(11-1) monoclinic Cu2Al2Te3S surface [C2] / r2SCAN / surface energy: 0.41 J m-2
(001) monoclinic aluminium niobate surface / r2SCAN / surface energy: 0.89 J m-2